First-principles data

magnesium silicon nitride (MgSiN2) (R3m, No. 160), biaxially strained by -1.5% in the (0001) plane
functional: SCAN
strain energy: 7.503 meV per atom
⟨σ∥⟩ (tension positive): -6.746 GPa

AlPb2VO6 (Amm2)
functional: LDA
calculated density: 8.727 g/cm^3
mean nearest-neighbour distance: 1.950 Å
a-axis lattice constant: 7.527 Å
b-axis length: 5.429 Å
cell parameter along the c axis: 5.478 Å
avg. NN distance at the Al site (6 neighbors): 1.936 Å

Mn6O11F (Amm2, No. 38)
functional: r2SCAN
max. atomic spin moment ms: 3.400 μB

tetragonal zirconium(IV) oxide
functional: PBE
calculated bandgap: 4.05 eV
expt.: band gap 5.8 eV (tetragonal)

niobium hemicarbide (Nb2C) (P-3m1, No. 164), biaxially strained by +2.4% in the (0001) plane
functional: PBEsol
remark: without LO-TO splitting
highest-frequency Γ mode without LO–TO splitting: 602 1/cm

FeNi2O4 (Fd-3m, No. 227)
functional: PBEsol
remark: doubtful
DOS near EF (about ±0.4 eV): 0.755 states/eV per atom

Sr3ZrTi2O9 (P4/mmm, No. 123), biaxially strained by +1.6% in the (001) plane
functional: PBE
calculated lowest direct bandgap: 2.100 eV

ZnPbBi2 (P4/mmm, No. 123)
functional: PET-OMat-S (machine-learned potential)
volume: 28.5 Å³/atom

GaS (P-6m2)
functional: r2SCAN+D3(BJ)
a-axis lattice constant: 3.576 Å
cell parameter along the c axis: 15.49 Å
calculated density: 3.943 g/cm^3
mean nearest-neighbour distance: 2.325 Å
minimum nearest-neighbour distance for Ga: 2.325 Å
expt.: GaS (hexagonal (lamellar), P63/mmc): density 3.86 g/cm³

IrRhPt6 (P-6m2, No. 187), (0001) plane strained biaxially by -3.6%, remaining dimensions unchanged
functional: SevenNet-0 (machine-learned potential)
strain energy: 75.75 meV per atom
⟨σ∥⟩ (tension positive): -24.67 GPa

NiPO3, sheet, on the lattice of TiPO3
functional: PBEsol
electron affinity: 6.25 eV

CoNiCu2 (Pmm2), +1% uniaxial strain along [001]
functional: PBE
magnetic moment: 0.50 μ_B/atom